| Formula | Space group | System | Functional | Remark | Result |
|---|---|---|---|---|---|
| MgPd2Ga | P4/mmm, No. 123 | - | SevenNet-0 (machine-learned potential) | without LO-TO splitting | highest optical phonon frequency at Γ 253 cm⁻¹ |
| Rb2KAu3Bi2 | R-3m, No. 166 | under 2 GPa pressure | r2SCAN meta-GGA | - | calculated Eg (direct) 1.235 eV |
| KYTe2 | P-3m1 | - | r2SCAN meta-GGA | without LO-TO splitting | highest optical phonon frequency at Γ 191 cm⁻¹ |
| Zr4W | I4/m, No. 87 | fixed Ti4W cell | HSEsol | - | electronic density of states near the Fermi level (within about 0.2 eV) 0.821 states/eV per atom |
| Cr4Ru | I4/m, No. 87 | (001) plane strained biaxially by +1% | PET-OMAD-S (machine-learned potential) | without LO-TO splitting | highest optical phonon frequency at Γ 294 cm⁻¹ |
| BaCa2ZnO4 | Cmmm, No. 65 | - | r2SCAN+D4 | - | CBM effective mass 0.68 m0 |
| PdAu5 | Cmmm | - | PET-OMat-S (machine-learned potential) | - | formation energy per atom -0.07 eV per atom |
| IrCoCuAl | F-43m, No. 216 | - | HISS | - | calculated electronic band gap 0.00 eV |